Simulation summary

Within DFT-HSE06, the (001) surface of Ti3Nb2C2N3 (space group I4/mmm) (10.8 Å film) is found to have an electronic density of states near the Fermi level (within about 0.2 eV) of 0.295 states/eV per atom.
Within r2SCAN+rVV10, N substituting for O (site 6 of 6) in SrO6Br2 (space group Cc) (1 in 24) is found to have a net μ_spin per cell of 1 μB and a largest single-site spin moment (m_max) of 0.601 μB.
Within DFT-r2SCAN, tetragonal ZrCrB (space group P4/nmm, No. 129) is found to have a heat of formation of -0.40 eV/atom.
the tetragonal PdNi3(110) surface (space group P4/mmm, No. 123) (3.6 Å thick film) was studied in mBEEF, where its electronic density of states near the Fermi level (within about 0.2 eV) equals 0.766 states/eV per atom, its spin polarization P close to the Fermi level equals -52.69 % and its largest single-site spin moment (m_max) equals 0.990 μB.
Re_Ta in rhombohedral Li7TaO6 (space group R3, No. 146) (1 in every 4 substituted) was studied in DFT-r2SCAN (remark: doubtful), where its largest single-site spin moment (m_max) equals 1.088 μB.
Within DFT-r2SCAN, Te_Si in beta-Y2Si2O7 (space group C2/m, No. 12) (1 in every 6 substituted) is found to have a unit cell dimension a of 6.945 Å, a lattice constant b of 9.047 Å, a length of lattice vector c of 4.786 Å, a mean dopant–neighbour distance over the 4 closest atoms of 1.955 Å and a ΔV/V (per-atom volumes) of 1.892 %.
Neutral Al_i in orthorhombic SrCaAl4O8 (space group Imm2, No. 44) (42-atom supercell) was studied in DFT-HSE06, where its maximum host-atom displacement equals 0.960 Å.
the monoclinic Ta3V2C5(100) surface (space group C2/m, No. 12) (17.7 Å thick film) was studied in SOGGA, where its computed energy gap equals 0.00 eV.